{"compound": "HfN", "space_group": "Fm3̄m", "system": "V_N–I complex", "method": "r²SCAN", "remark": "not checked against measurements; the lowest interstitial has a host atom off its site, which may take a high barrier to reach; the small cell strains the interstitial, raising its energy; the small cell strains the trapped impurity, raising its energy", "log10 of the vacancy concentration per host atom required to trap 50% of the I at 100 °C": -75.6, "log10 of the vacancy concentration per host atom required to trap 50% of the I at 400 °C": -41.4, "log10 of the vacancy concentration per host atom required to trap 50% of the I at 800 °C": -25.6}
{"compound": "RhAl", "space_group": "Pm3̄m", "system": "V_Al–I complex", "method": "r2SCAN+rVV10 on rescaled r2SCAN geometries", "remark": "not checked against measurements; the small cell strains the interstitial, raising its energy", "log10 of the vacancy concentration per host atom required to trap 50% of the I at 100 °C": -103.3, "log10 of the vacancy concentration per host atom required to trap 50% of the I at 400 °C": -57.2, "log10 of the vacancy concentration per host atom required to trap 50% of the I at 800 °C": -35.8}